HSE06-D3(BJ)//r2SCAN+rVV10 with a ωB97M-V cluster correction gives the etch step (*Si)GeH2Cl + HCl(g) → *SiH + GeH2Cl2(g) (HCl breaking the last Ge-Si back bond) on Si(111) surface with each topmost Si atom bonded to one H atom (in-plane cell area of 1.15 nm²) (remark: not checked against measurements) an adsorption energy of the pre-reaction complex (negative if exothermic) of -0.25 eV, an E<sub>rxn</sub> (non-interacting products minus non-interacting reactants) of -0.08 eV, an E(adsorbed products) − E(separated reactants) of -0.38 eV and an energy required to desorb the volatile reaction product of 0.30 eV.

ωB97M-V//r2SCAN+rVV10 with a CCSD(T) cluster correction gives the reaction O-Si(nPr)(OMe)2* + H → O-Si(nPr)(OMe)* + MeOH (ligand's removal by a hydrogen atom; following O-H* + Si(nPr)(OMe)3 → O-Si(nPr)(OMe)2* + MeOH; the grafted Si is bonded to one O of the surface) on α-cristobalite SiO<sub>2</sub>(101) with 4.9 single Si-OH groups per nm² (surface supercell of 1.63 nm²) (remark: not checked against measurements) a precursor-state adsorption energy before reaction (negative = bound) of 0.01 eV, a reaction energy with both reactants and products at infinite separation of 1.02 eV, a reaction energy to the adsorbed product state, referenced to the separated reactants, before desorption of 0.66 eV and an E<sub>des</sub> (product) of 0.35 eV.

r2SCAN+rVV10 predicts that the etch step CF3I(g) → CF2 (on 1 N) + F (on 1 Si) + I (on 1 Si) (CF3I breaking its C-I bond) on bare β-Si3N4(0001) (1.50 nm² cell) (remark: not checked against measurements; the surface is metastable, as it has a lower form) has an adsorption energy of the pre-reaction complex (negative if exothermic) of -1.23 eV and a product energy minus the sum of the isolated reactant energies of -5.14 eV.

RPBE//r2SCAN+rVV10 predicts that the etch step (*Ge)SiF3 + HF(g) → *GeH + SiF4(g) (HF breaking the last Si-Ge back bond; once the site has reacted with 2 HF) on Si<sub>0.5</sub>Ge<sub>0.5</sub>(100)-(2×1), with one H on each dimer atom (one Si at the site coordinated before the step to F at 1.58, 1.59 and 1.59 Å and Ge at 2.37 Å, 1.22 nm² simulation cell) (remark: not checked against measurements; one random arrangement of the alloy) has an adsorption energy of the unreacted molecule (negative = exothermic) of -0.01 eV, an energy of the separated products relative to the separated reactants of -1.60 eV, a reaction energy to the adsorbed products, referenced to the separated reactants, excluding desorption of -1.36 eV and a reaction energy of the product desorption step of -0.24 eV.

r2SCAN+rVV10 predicts that the reaction H2(g) + Br* → H* + HBr(g) (exchange with a surface group; the two bonds swap partners) at a surface Ge atom on bromine-terminated Ge(001)-2×1 surface (surface supercell of 2.56 nm²) (remark: not checked against measurements) has a precursor-state adsorption energy before reaction (negative = bound) of -0.03 eV, a reaction energy with both reactants and products at infinite separation of 0.73 eV, a reaction energy to the adsorbed product state, referenced to the separated reactants, before desorption of 0.53 eV and an E<sub>des</sub> (product) of 0.19 eV.

RPBE//r2SCAN+rVV10 gives the reaction N2H4(g) → NH2* + NH2* (dissociative adsorption; NH2 goes to the Ga atom and NH2 to the N atom) at two top atoms that surface each other across a trough (bare Ga and bare N) on clean GaN (10-10) facet (surface supercell of 1.32 nm²) (remark: not checked against measurements) a precursor-state adsorption energy before reaction (negative = bound) of -1.23 eV and a reaction energy with the separated reactants as the zero of energy, to the product of -0.87 eV.